CdVF6 (Fm-3m, cubic), without spin polarization by r²SCAN (remark: doubtful: it includes the strain energy of another functional's geometry) → energy relative to the ferromagnetically initialized configuration 388.5 meV per V atom
HgVS2 (Pmc21, orthorhombic), without spin polarization by DFT-LDA (remark: doubtful: it includes the strain energy of another functional's geometry) → energy relative to the ferromagnetically initialized configuration -27.54 meV per V atom